[r²SCAN ΔSCF] amorphous multicomponent oxide with In, Ga and Zn cations in a mole ratio of 2:1:1, nearest metal to an H on metal at an O vacancy holding one H (charge -1; with two electrons trapped on metals) (remark: not checked against measurements; a learned potential made the glass; without the cell's charged background, about 0.2 eV higher per unit of positive charge; most sites may ionize in a larger cell; some sites include a lasting rearrangement of the glass; most sites are probably less stable than at charge +1): average In 3d chemical shift at 4 indium sites from the mean indium binding energy in the defect-free film = -0.03 eV, In 3d BE shift vs. the defect-free film's In mean (lowest of 4 In sites) = -0.32 eV, highest indium 3d binding-energy shift among the 4 sites occupied by indium, with that element's mean in the defect-free film taken as zero = 0.15 eV, average Zn 2p chemical shift at 6 zinc sites from the mean zinc binding energy in the defect-free film = 0.17 eV, Zn 2p BE shift vs. the defect-free film's Zn mean (lowest of 6 Zn sites) = -0.11 eV, highest zinc 2p binding-energy shift among the 6 sites occupied by zinc, with that element's mean in the defect-free film taken as zero = 0.31 eV
[r²SCAN ΔSCF] a-InGaZnO4 obtained at a quenching rate of 270 K ps⁻¹, In atom (with a share of the trapped electrons; neighbours O at 2.10, 2.24 and 2.25 Å; nearest metal Zn at 3.02 Å; 3.65 Å from the defect) at interstitial H (charge -1; as a hydroxyl; nearest metals Zn at 2.2 Å, Zn at 2.3 Å, In at 2.5 Å, In at 2.6 Å and In at 2.7 Å) (remark: not checked against measurements; a learned potential made the glass; metals trap two of the electrons, and in HSE06 such forms are almost never as stable as charge +1; includes a lasting rearrangement of the glass; without the cell's charged background, about 0.2 eV higher per unit of positive charge): In 3d XPS binding energy shift vs. the mean over In atoms in the defect-free film = -0.34 eV
[HSE06 ΔSCF on r²SCAN geometries] amorphous multicomponent oxide with In, Ga and Zn cations in a mole ratio of 5:1:3, In atom (neighbours O at 2.11, 2.20, 2.22, 2.25 and 2.32 Å; H at 1.89 Å; nearest metal In at 3.12 Å; 1.89 Å from the defect) at an O vacancy holding two H (charge +2; as one H on metal and a hydroxyl; the missing O was bonded to 3 In and 1 Zn; nearest metals In at 2.0 Å, In at 2.5 Å, In at 2.6 Å, Zn at 2.6 Å and In at 3.6 Å) (remark: not checked against measurements; a learned potential made the glass; without the cell's charged background, about 0.2 eV higher per unit of positive charge): In 3d XPS binding energy shift vs. the mean over In atoms in the defect-free film = -0.02 eV
[LAK ΔSCF on r²SCAN geometries] amorphous multicomponent oxide with In, Ga and Zn cations in a mole ratio of 1:3:6, In atom (with a share of the trapped electrons; neighbours O at 2.12, 2.19, 2.27 and 2.44 Å; nearest metal Zn at 3.04 Å; 2.59 Å from the defect) at interstitial H (charge -1; as a hydroxyl; nearest metals Zn at 2.5 Å, Ga at 2.5 Å, In at 2.6 Å, Zn at 2.6 Å and Zn at 2.9 Å) (remark: not checked against measurements; a learned potential made the glass; metals trap two of the electrons, and in HSE06 such forms are almost never as stable as charge +1; includes a lasting rearrangement of the glass; without the cell's charged background, about 0.2 eV higher per unit of positive charge): In 3d XPS binding energy shift vs. the mean over In atoms in the defect-free film = -0.50 eV
[LAK ΔSCF on r²SCAN geometries] amorphous multicomponent oxide with In, Ga and Zn cations in a mole ratio of 3:2:1, In atom (neighbours O at 2.13, 2.19, 2.20 and 2.30 Å; H at 1.77 Å; nearest metal Ga at 2.92 Å; 1.77 Å from the defect) at an O vacancy holding one H (charge -1; as H on metal; the missing O was bonded to 2 In and 1 Zn; nearest metals In at 2.0 Å, Zn at 2.3 Å, In at 2.5 Å, Ga at 2.8 Å and Ga at 3.4 Å) (remark: not checked against measurements; a learned potential made the glass; it may ionize in a larger cell; metals trap two of the electrons, and in HSE06 such forms are almost never as stable as charge +1; without the cell's charged background, about 0.2 eV higher per unit of positive charge): In 3d XPS binding energy shift vs. the mean over In atoms in the defect-free film = 0.55 eV
[r²SCAN ΔSCF] amorphous multicomponent oxide with In, Ga and Zn cations in a mole ratio of 5:1:6, metal atom (of those within 4 Å) whose 1s level changes most at an O vacancy (charge +2) (remark: not checked against measurements; a learned potential made the glass; without the cell's charged background, about 0.2 eV higher per unit of positive charge; some sites aren't minima in HSE06; some sites include a lasting rearrangement of the glass): average In 3d chemical shift at 8 indium sites from the mean indium binding energy in the defect-free film = 0.32 eV, In 3d BE shift vs. the defect-free film's In mean (lowest of 8 In sites) = 0.02 eV, highest indium 3d binding-energy shift among the 8 sites occupied by indium, with that element's mean in the defect-free film taken as zero = 0.52 eV, ΔEB(In 3d) relative to the In average in the defect-free film (mean of the 4 sites coordinated to 4 O) = 0.37 eV, ΔEB(In 3d) relative to the In average in the defect-free film (mean of the 3 sites coordinated to 5 O) = 0.31 eV
[LAK ΔSCF on r²SCAN geometries] In-Zn-O in the amorphous phase (In:Zn at. ratio 1:1), In atom (with a share of the trapped electrons; neighbours O at 2.10, 2.27 and 2.35 Å; H at 2.28 Å; nearest metal In at 2.92 Å; 1.86 Å from the defect) at an O vacancy holding one H (charge -1; as H on metal; the missing O was bonded to 4 In; nearest metals In at 1.9 Å, In at 2.1 Å, In at 2.3 Å, In at 2.6 Å and Zn at 3.1 Å) (remark: not checked against measurements; a learned potential made the glass; it may ionize in a larger cell; metals trap two of the electrons, and in HSE06 such forms are almost never as stable as charge +1; without the cell's charged background, about 0.2 eV higher per unit of positive charge): In 3d XPS binding energy shift vs. the mean over In atoms in the defect-free film = -0.34 eV
[r²SCAN ΔSCF] amorphous multicomponent oxide with In, Ga and Zn cations in a mole ratio of 2:2:1, In atom (with a share of the trapped electrons; neighbours O at 2.11, 2.17 and 2.19 Å; nearest metal In at 2.91 Å; 3.69 Å from the defect) at interstitial H (charge -1; as a hydroxyl; nearest metals Zn at 2.5 Å, Ga at 2.5 Å, In at 2.8 Å, Zn at 2.8 Å and In at 3.0 Å) (remark: not checked against measurements; a learned potential made the glass; metals trap two of the electrons, and in HSE06 such forms are almost never as stable as charge +1; without the cell's charged background, about 0.2 eV higher per unit of positive charge): In 3d XPS binding energy shift vs. the mean over In atoms in the defect-free film = -0.16 eV